First-principles data

Calculations on selenium on the tellurium site (Se$_\text{Te}$) (8-fold site) in Y$_{7}$Co$_{2}$Te$_{2}$ (space group Imm2, orthorhombic) (1 in 6) with r²SCAN+rVV10+SOC (remark: doubtful: it includes the strain energy of another functional's geometry) yield a substitutional energy of -0.67 eV. Calculations on the neutral sulfur self-interstitial (S$_\text{i}$) in WTiSn$_{2}$S$_{8}$ (space group C2/m, monoclinic) (24-atom cell, from the pure elements) with r²SCAN+SOC (remark: doubtful: it includes the strain energy of another functional's geometry) yield a formation energy of 2.70 eV. With r²SCAN, we obtain for the KAcSeTe (11$\bar{2}$0) surface (space group R3m, rhombohedral) (9.3 Å film) a surface energy per unit area of 0.57 J/m^2. Calculations on an isolated sheet of SnTeS$_{4}$ (space group Pmn2$_{1}$, orthorhombic) (2 layers) with TPSS yield an ionization energy of 5.95 eV.